Crystal	Space group	System	Method	Theoretical energy band gap [eV]
Zr4Pd4SnGeSi2	Pm	-	HSE06	0.85
Cd2OS	Cm	(010) surface, 9.7 Å thick film	r²SCAN+D3(BJ)	1.24